DFT results

BaPbTi2O6 in No. 38 was studied in HSE, where its theoretical smallest direct gap equals 3.686 eV.